Calculated properties

(Bi, Sc) co-substituted perovskite SrTiO3 (2 Bi on Sr sites and 2 Sc on Ti sites per 8 formula units), a single unstressed quasirandom cell of Cc symmetry, pseudocubic lattice parameters a ≤ b ≤ c by r2SCAN+rVV10 (remark: not checked against measurements; the cell is polar, so this may be a frozen ferroelectric's response; omits the quantum motion that keeps real SrTiO3 non-polar; includes local shifts around the defects) => ionic polarization from formal charges 29.0 μC/cm²
monoclinic ZrO2, Ru-for-Zr substitution (Ru_Zr), charge -3, spin 1/2, about C1 symmetry, nucleus: O with 1 Ru at 1.98 Å and 2 Zr at 1.98 to 2.08 Å, 1.98 Å from the atom with the most spin by DD-PBE0 on HSE06 geometries (remark: this charge is never the stable one) => isotropic ¹⁷O hyperfine coupling a -1.57 MHz, axial ¹⁷O hyperfine coupling b (A∥ = a + 2b) -9.45 MHz, quadrupole coupling eQVzz/h of ¹⁷O -2.13 MHz, net spin on the atom (in its Voronoi cell) 0.062 electrons